First-principles data

2H-SiC, substitutional In impurity at the Si site (InSi), 1 in 18 / HSE / calculated widest gap near the Fermi level 2.944 eV / calculated gap between filled and empty levels 0.000 eV [experimental value: undoped SiC (2H, P63mc): band gap 3.3 eV (298 K, indirect, approximate)]
ScAl₂InO₆ (space group R3), neutral Al vacancy defect (VAl) (site 2 of 2), 40-atom cell / HSE / calculated widest gap near the Fermi level 3.112 eV / calculated gap between filled and empty levels 1.103 eV / net spin moment of the cell 3 μB / largest spin moment on one atom 0.567 μB
antiperovskite Sr3PbO (space group Pm-3m) / GGA-PBEsol / highest zone-centre vibration of the computed cell 242.6 cm⁻¹
InTe, 2D sheet / HSEsol / calculated band gap 2.35 eV